Simulation summary

crystal	symmetry	system	functional	DOS within ~0.4 eV of EF [states/eV per atom]
Au3Ag5In4	No. 156	neutral Ag vacancy (V_Ag) (next to 12 Ag), 48-atom supercell	DFT (PBEsol)	0.304
NbPd5Zn	P4/mmm	Li substituting for Zn, 1 in 4	r2SCAN meta-GGA	0.322